{"compound": "Ca4Ag3Bi", "space_group": "R-3m", "method": "PET-OMat-S (machine-learned potential)", "heat of formation [eV per atom]": -0.47}
{"compound": "AuZn5", "space_group": "P21/m", "method": "HSE06", "remark": "doubtful: it includes the strain energy of another functional's geometry", "heat of formation [eV per atom]": -0.08}
{"compound": "copper cobalt tin selenide (CuCoSnSe4)", "space_group": "Imma", "method": "PBEsol", "heat of formation [eV per atom]": -0.30}
{"compound": "yttrium bismuth telluride (Y6Bi5Te)", "space_group": "C2/m", "method": "r²SCAN+D3(BJ)", "heat of formation [eV per atom]": -1.26}
{"compound": "Ti7Fe6 intermetallic", "space_group": "R-3m", "method": "PBEsol", "heat of formation [eV per atom]": -0.29}
{"compound": "ZrTiZnGa intermetallic", "space_group": "I-4m2", "method": "r²SCAN", "heat of formation [eV per atom]": -0.41}
{"compound": "SrIn2Ge2O8", "space_group": "P-3", "method": "PBEsol", "heat of formation [eV per atom]": -1.83}
{"compound": "zirconium titanium nitride (ZrTi2N4)", "space_group": "Cmcm", "method": "r²SCAN+D3(BJ)", "heat of formation [eV per atom]": -1.80}